formula, functional, remark, ΔE_sub of C relative to the most stable C state there [eV], interstitial carbon energy relative to the most stable carbon state there [eV]
C diffusion along the Σ27 (115)[1-10] symmetric tilt grain boundary in fcc Cu, DFT (r2SCAN), this method missed its lab check, 0.77, 0.00